compound; method; work of separation [J/m²]; shortest distance across [Å]; interface dipole [eV]
pyrochlore-type La2Zr2O7(110) deposited on cubic antiperovskite Sr3BiN(110); r2SCAN+rVV10; 0.82; 2.29; 0.55